Calculated properties

## Pd2BiTe in P-6m2
HISS results
volume: 21.8 Å³/atom